DFT results

| Formula | Space group | System | Method | Remark | Result | experiment |
|---|---|---|---|---|---|---|
| NaInO2 | R-3m | - | PET-OMat-S (machine-learned potential) | - | volume per atom 12.9 A^3/atom | - |
| Sc2Ca2CAs2 | P-6m2 | uniaxial strain ∥ [0001]: +2.4% | DFT-PBEsol | - | theoretical band gap 0.00 eV | - |
| NbTaK2O6 | Fm-3m | - | r2SCAN+rVV10 | - | volume per atom 12.6 A^3/atom | - |
| CsGeI2Br | Pmm2 | - | PET-OMat-S (machine-learned potential) | - | energy relative to the Pmmm ordering 11.50 meV per atom | - |
| InCu2ScO4 | P-3m1 | -1.5% equibiaxial strain in (0001) | DFT-PBEsol | doubtful | average of the two in-plane principal stresses (tension taken as positive) -3.374 GPa | - |
| ScYF6 | P-3m1 | - | DFT-PBE | doubtful | mh* (harmonic average over directions) 3.073 m0 | - |
| BaBF4I | F-43m | in the SrBF4I lattice | DFT-PBE | without LO-TO splitting | highest optical phonon frequency at Γ 988 cm-1 | - |
| wurtzite GaP | - | - | PET-MAD-S 1.6+D3(BJ) (machine-learned potential) | - | incompressibility 82 GPa | GaP (F-43m): bulk modulus 88.8 GPa (single crystal, 300 K, from single-crystal elastic constants) |
| ZnPt | P63/mmc | - | DFT-PBE | - | average Fermi velocity 5.726 10⁵ m/s | - |
| GaW4S8 | F-43m | -0.75% equibiaxial strain in (001) | GFN1-xTB (tight binding) | doubtful: the average over energy may be far from the value at the Fermi level itself, and can even change the other way | mean density of states in a window of roughly ±0.4 eV centred on EF 0.390 states/eV per atom | - |
| Ni7Al2Ge2 | P-6m2 | -0.75% biaxial strain in the (0001) plane | MACE-MPA-0 (machine-learned potential) | - | volume per atom 12.3 A^3/atom | - |
| Ca2STe | P-6m2 | - | DFT (LDA) | - | volume per atom 32.1 A^3/atom | - |